Simulation summary

LaPt<sub>2</sub>Zn<sub>2</sub> (I4/mmm, #139) was studied in r²SCAN (remark: doubtful), where its cell length c equals 11.85 Å.
Within MACE-MPA-0 (machine-learned potential), GaAl<sub>2</sub>As<sub>3</sub> (Cmc2<sub>1</sub>, #36) is found to have a frequency of the lowest Γ-point optical mode (negative values denote imaginary frequencies) of 77.03 cm-1.
Within HSE, Zr-site Hf in CrTi<sub>2</sub>ZrN<sub>4</sub> (P4/mmm, #123) (on 1 of 4 sublattice sites) is found to have a net spin magnetic moment per cell of 8.066 μ_B and a largest single-site spin moment (m<sub>max</sub>) of 2.646 μ_B.
a (10-11)-oriented AlB2-type magnesium diboride surface (P6/mmm, #191) (slab thickness = 6.3 Å) was studied in r²SCAN+rVV10, where its E<sub>surf</sub> equals 2.21 J/m2.
Neutral interstitial Sn in ordered Sn<sub>0.3125</sub>Ge<sub>0.3125</sub>Si<sub>0.375</sub> (P3m1, #156) (48-atom cell, chemical potentials of the pure elements) was studied in r²SCAN, where its formation enthalpy equals 2.59 eV.
Within HLE17, WO<sub>3</sub> (tungsten(VI) oxide) (P4/nmm, #129) is found to have a median optical transition energy of 4.234 eV.
CaPtAl<sub>4</sub> (Cmcm, #63) was studied in HISS, where its density of states N(E) averaged over approximately E<sub>F</sub> ± 0.4 eV equals 0.249 states/eV per atom.
Within N12, a (0 0 1)-oriented wolframite-type indium vanadate surface (slab thickness = 9.8 Å) is found to have a calculated energy band gap of 1.65 eV.
Within HSE, the (100) surface of Sr2CdO3 (Immm) (10.6 Å film) is found to have a calculated minimum vertical band gap of 2.054 eV.
Within r²SCAN, Al-site Sn in B8 aluminum arsenide (on 1 of 18 sublattice sites) is found to have a substitution energy E<sub>sub</sub> of 1.19 eV.
Within r²SCAN, neutral antisite Mg on the Pt sublattice (site 1 of 4) in Mg<sub>2</sub>ZrPt<sub>9</sub> (P4/mmm, #123) (24-atom cell, chemical potentials of the pure elements) is found to have a formation enthalpy of 0.44 eV.
A (11-20) slab of NiF<sub>3</sub> (nickel trifluoride) (R-3, #148) (slab thickness = 4.8 Å) was studied in HISS, where its largest single-site spin moment (m<sub>max</sub>) equals 0.958 μ_B.
Within HSE, neutral interstitial Sc in Sc<sub>3</sub>ZrO (Pm-3m, #221) (35-site supercell) is found to have a density of states N(E) averaged over approximately E<sub>F</sub> ± 0.4 eV of 0.849 states/eV per atom.
Within WC, AlB<sub>2</sub> (aluminum diboride) (P6/mmm, #191) is found to have a density of states N(E) averaged over approximately E<sub>F</sub> ± 0.4 eV of 0.127 states/eV per atom.
Within GGA-PBEsol, BaIrGeO6 (P312) (remark: not the ground state; doubtful) is found to have a bulk modulus B<sub>0</sub> of 100 GPa.
Within HSE, Mo-site Ta in A15 Mo<sub>3</sub>Ge (on 1 of 24 sublattice sites) is found to have a density of states N(E) averaged over approximately E<sub>F</sub> ± 0.4 eV of 0.396 states/eV per atom.
Within r²SCAN, Sr3PbBa2B2N6 (I4mm) is found to have an atomic volume of 19.0 Å^3/atom.
ZrSe<sub>2</sub> (zirconium diselenide) (R-3m, #166) was studied in rVV10, where its enthalpy of formation equals -1.30 eV/atom.
Within HISS, LiH<sub>2</sub>N (C2/c, #15) is found to have a m<sub>e</sub>* of 0.58 m_e.
ordered InP<sub>0.25</sub>As<sub>0.75</sub> (Pmn2<sub>1</sub>, #31) was studied in GGA-PBEsol, where its atomic volume equals 27.5 Å^3/atom.
Within GFN1-xTB (tight binding), a neutral Si monovacancy (next to 2 C and 2 Ge) in ordered Sn<sub>0.5</sub>Si<sub>3.5</sub>Ge<sub>3</sub>C (Imm2, #44) (32-site supercell) is found to have a density of states N(E) averaged over approximately E<sub>F</sub> ± 0.4 eV of 0.341 states/eV per atom.
La<sub>2</sub>ZnO<sub>2</sub> (I4/mmm, #139) was studied in r²SCAN, where its unit-cell parameter a equals 4.148 Å and its cell length c equals 12.77 Å.
AlIn3Se4 (Cm) was studied in rev-vdW-DF2, where its calculated energy band gap equals 0.49 eV.
Within HSE, a (11-20)-oriented GaBNP surface (P3m1, #156) (slab thickness = 7.9 Å) is found to have an average nearest-neighbor distance ⟨d<sub>NN</sub>⟩ of 1.711 Å, a height difference between the highest and lowest nuclei in the film of 6.817 Å and a minimum distance between any two atoms of 1.396 Å.
Within BEEF-vdW, the (110) surface of Ti4Rh5Al (P4/mmm) (8.2 Å film) is found to have a work function φ of 4.41 eV.
BaAl<sub>2</sub>Ga<sub>2</sub>O<sub>7</sub> (P6<sub>3</sub>/m, #176) was studied in r²SCAN, where its atomic volume equals 12.2 Å^3/atom.
Zn-site Hg in Zr<sub>2</sub>Cu<sub>2</sub>Zn (P4/mbm, #127) (on 1 of 6 sublattice sites) was studied in r²SCAN+SOC (remark: doubtful: it includes the strain energy of another functional's geometry), where its substitution energy E<sub>sub</sub> equals -0.35 eV.
La-site Ba in CaLa<sub>2</sub>CoBi (P2/m, #10) (on 1 of 12 sublattice sites) was studied in r²SCAN, where its density of states N(E) averaged over approximately E<sub>F</sub> ± 0.4 eV equals 0.529 states/eV per atom.
Within LDA, a (0 1 0)-oriented AgGa<sub>2</sub>Al<sub>3</sub> surface (C2/m, #12) (slab thickness = 4.3 Å) (remark: doubtful) is found to have a density of states N(E) averaged over approximately E<sub>F</sub> ± 0.2 eV of 0.446 states/eV per atom.
Si-site Al in LaScRhSi<sub>2</sub> (I-4m2, #119) (on 1 of 10 sublattice sites) was studied in vdW-DF-cx (remark: doubtful: it includes the strain energy of another functional's geometry), where its substitution energy E<sub>sub</sub> equals 1.05 eV.
a (11-20)-oriented CoPd<sub>2</sub>Ni surface (R3m, #160) (slab thickness = 5.3 Å) was studied in GGA-PBEsol, where its E<sub>surf</sub> equals 2.09 J/m2.
a (0 0 1)-oriented Ba<sub>2</sub>MoO<sub>4</sub> surface (I4/mmm, #139) (slab thickness = 6.7 Å) was studied in HSE, where its calculated energy band gap equals 0.00 eV.